Simulation summary

## Ca2MnBiO6 (010) [No. 12], 8.3 Å thick
r2SCAN+rVV10 results
remark: not the ground state
work function: 4.96 eV

## MoAl4 (001) [No. 87], 10.5 Å thick
DFT (PBEsol) results
work function: 4.45 eV

## TiTa4W5 (110) [No. 123], 4.5 Å thick
DFT (r2SCAN) results
work function: 4.65 eV

## Y2Rh2Zn (010) [No. 71], 5.8 Å thick
DFT (r2SCAN) results
work function: 3.49 eV

## MoCo3 [Pmmn], (100) surface, 8.0 Å film
r2SCAN+rVV10 results
remark: doubtful
work function: 5.01 eV

## IrRh3 (110) [No. 47], 8.8 Å thick
hybrid DFT (HSE06) results
work function: 5.14 eV

## Nb6Cr7 [R-3m], (10-11) surface, 12.5 Å film
DFT (PBEsol) results
work function: 3.99 eV

## In6AsSb5 [Amm2], (010) surface, 8.9 Å film
DFT (r2SCAN) results
work function: 4.42 eV